When diffusion of the pair of substitutional Ta and a vacancy on Ti sites along the (011) twin boundary in C54 TiSi2 (with a the shortest axis and c the longest) is calculated with DFT (r2SCAN) (remark: not checked against measurements), the defect segregation energy with respect to bulk TiSi2 (negative = bound) is -0.39 eV.